Computed values

Calculations on C₄H₄CoN₂O₆V₂ [No. 15] with r2SCAN+rVV10 yield a modulus of rigidity of 28.4 GPa, a tensile modulus of 72.6 GPa, a negative ratio of transverse to axial strain of 0.28, a mass per unit volume of 2.77 g/cc, an incompressibility K of 50.2 GPa and a universal elastic anisotropy (A_U) of 0.67.
Calculations on the Mn-Au-Zn compound MnAu₂Zn₈ [No. 71] with r2SCAN yield a modulus of rigidity of 23.7 GPa, a tensile modulus of 65.9 GPa, a negative ratio of transverse to axial strain of 0.39, a mass per unit volume of 9.73 g/cc, an incompressibility K of 97.7 GPa and a universal elastic anisotropy (A_U) of 8.3.
Calculations on Dy₂CdGe₂ (dysprosium cadmium germanide) [No. 127] with r2SCAN yield a modulus of rigidity of 53.0 GPa, a tensile modulus of 131 GPa, a negative ratio of transverse to axial strain of 0.24, a mass per unit volume of 8.75 g/cc, an incompressibility K of 82.2 GPa and a universal elastic anisotropy (A_U) of 0.74.
With r2SCAN, we obtain for HfSi₂O₆ [No. 15] a modulus of rigidity of 61.9 GPa, a tensile modulus of 155 GPa, a negative ratio of transverse to axial strain of 0.26, a mass per unit volume of 4.82 g/cc, an incompressibility K of 105 GPa and a universal elastic anisotropy (A_U) of 0.49.
With r2SCAN, we obtain for the Sr-Mg-Au-Al compound SrMgAu₂Al₂ [No. 164] a modulus of rigidity of 37.3 GPa, a tensile modulus of 94.9 GPa, a negative ratio of transverse to axial strain of 0.27, a mass per unit volume of 7.14 g/cc, an incompressibility K of 66.6 GPa and a universal elastic anisotropy (A_U) of 0.54.
Calculations on CsPrCdTe3 [Cmcm] with r2SCAN+rVV10 yield a modulus of rigidity of 12.5 GPa, a tensile modulus of 31.2 GPa, a negative ratio of transverse to axial strain of 0.24, a mass per unit volume of 5.50 g/cc, an incompressibility K of 19.0 GPa and a universal elastic anisotropy (A_U) of 1.6. When it is measured, the density is 5.515 g/cm³ (orthorhombic, calculated from X-ray cell).
Calculations on Ca2RhPd [P4/mmm] with r2SCAN yield a modulus of rigidity of 24.9 GPa, a tensile modulus of 66.8 GPa, a negative ratio of transverse to axial strain of 0.34, a mass per unit volume of 5.89 g/cc, an incompressibility K of 69.3 GPa and a universal elastic anisotropy (A_U) of 0.59.
With r2SCAN+U, we obtain for ZnNiSnO4 [Imma] a modulus of rigidity of 70.1 GPa, a tensile modulus of 185 GPa, a negative ratio of transverse to axial strain of 0.32, a mass per unit volume of 6.39 g/cc, an incompressibility K of 167 GPa and a universal elastic anisotropy (A_U) of 0.47.
With r2SCAN, we obtain for Sr₃Al₄O₉ (strontium aluminum oxide) [No. 2] a modulus of rigidity of 38.0 GPa, a tensile modulus of 100 GPa, a negative ratio of transverse to axial strain of 0.32, a mass per unit volume of 3.72 g/cc, an incompressibility K of 89.8 GPa and a universal elastic anisotropy (A_U) of 0.95.
Calculations on Sc₆BiP₂S₃ [No. 12] with r2SCAN yield a modulus of rigidity of 59.2 GPa, a tensile modulus of 146 GPa, a negative ratio of transverse to axial strain of 0.23, a mass per unit volume of 4.49 g/cc, an incompressibility K of 89.6 GPa and a universal elastic anisotropy (A_U) of 0.30.
With r2SCAN, we obtain for the Ba-Ir-In compound Ba₆IrIn₂ [No. 14] a modulus of rigidity of 7.4 GPa, a tensile modulus of 19.2 GPa, a negative ratio of transverse to axial strain of 0.29, a mass per unit volume of 4.91 g/cc, an incompressibility K of 14.9 GPa and a universal elastic anisotropy (A_U) of 0.79.
Calculations on Mg₂In₃CrS₈ (magnesium indium chromium sulfide) [No. 166] with r2SCAN yield a modulus of rigidity of 30.0 GPa, a tensile modulus of 79.5 GPa, a negative ratio of transverse to axial strain of 0.32, a mass per unit volume of 3.86 g/cc, an incompressibility K of 75.2 GPa and a universal elastic anisotropy (A_U) of 0.97.